When a sheet of Si (two layers, parallel, Si over a hollow) is calculated with LDA, the interlayer binding energy of the bilayer is 1.042 J m⁻². When Pb2Sn2Se2TeS (P4/mmm) (1 + 1 superlattice) is calculated with HSE (remark: doubtful: the k-points may have missed a band edge, or a crossing of bands), the calculated band gap is 0.29 eV.